First-principles data

We ran HSE06 hybrid DFT on the In$_{Hf}$-Y$_{Hf}$ complex in monoclinic hafnia in P2$_{1}$/c, no. 14 (remark: the host may rearrange around In_Hf–Y_Hf(0)) and found that its M$_{tot}$ (q = 0) is 0 μB.

When the Ga$_{Si}$-Sc$_{Si}$ complex in 4H-silicon carbide in P6$_{3}$mc, no. 186 is calculated with HSE06 hybrid DFT, the M$_{tot}$ (q = -1) is 1 μB and the M$_{tot}$ (q = -2) is 0 μB.

We ran HSE06 hybrid DFT on As on N's site next to interstitial Li in wurtzite GaN in P63mc and found that its M$_{tot}$ (q = +2) is 1 μB and its M$_{tot}$ (q = +1) is 0 μB.

We ran HSE06 hybrid DFT on the Ge$_{Al}$-Mg$_{Al}$ complex in alpha-aluminum oxide (remark: some electrons of Ge_Al–Mg_Al(-3) may be the host's own) and found that its M$_{tot}$ (q = -3) is 1 μB.

We ran HSE06 hybrid DFT on Al on Si's site next to Sb on Si's site in diamond cubic Si in Fd-3m and found that its M$_{tot}$ (q = 0) is 0 μB.

We ran HSE06 hybrid DFT on the Ta$_{Hf}$-v$_{Zr}$ complex in ordered Hf$_{0.5}$Zr$_{0.5}$O$_{2}$ in Pc, no. 7 (chemically ordered alloy) (remark: the host may rearrange around Ta_Hf–v_Zr(0); Ta_Hf–v_Zr can rearrange into a lower defect) and found that its M$_{tot}$ (q = 0) is 1 μB.

We ran HSE06 hybrid DFT on C on Si's site next to a vacancy of O in alpha-quartz SiO2 in P3221 (remark: C_Si–v_O(0) may not be converged; C_Si–v_O(0) has rearranged away from the named sites) and found that its M$_{tot}$ (q = 0) is 0 μB.

We ran HSE06 hybrid DFT on the Ti$_{Zr}$-O$_{i}$ complex in monoclinic zirconium dioxide in P2$_{1}$/c, no. 14 and found that its M$_{tot}$ (q = +2) is 0 μB, its M$_{tot}$ (q = +1) is 1 μB, its M$_{tot}$ (q = 0) is 0 μB and its M$_{tot}$ (q = -2) is 0 μB.